{"formula": "one adsorbed Ag atom on a (110)-oriented Cu substrate compressed by 3% along both in-plane directions", "xc": "transition-state theory on r2SCAN+rVV10", "remark": "not checked against measurements; the prefactor is assumed, and may be tenfold off", "atomic exchange rate per path, adatom with surface atom, at 25 °C [s⁻¹]": 7.6e+06, "atomic exchange rate per path, adatom with surface atom, at 100 °C [s⁻¹]": 9.1e+07, "atomic exchange rate per path, adatom with surface atom, at 250 °C [s⁻¹]": 1.5e+09, "atomic exchange rate per path, adatom with surface atom, at 400 °C [s⁻¹]": 7.3e+09}
{"formula": "single Al atom adsorbed on Au(100)", "xc": "transition-state theory on PBEsol with r2SCAN+rVV10's prefactor", "remark": "the same calculation in r2SCAN+rVV10 missed its lab check on barriers; the prefactor is assumed, and may be tenfold off", "atomic exchange rate per path, adatom with surface atom, at 25 °C [s⁻¹]": 2e+10, "atomic exchange rate per path, adatom with surface atom, at 100 °C [s⁻¹]": 6.5e+10, "atomic exchange rate per path, adatom with surface atom, at 250 °C [s⁻¹]": 2.5e+11}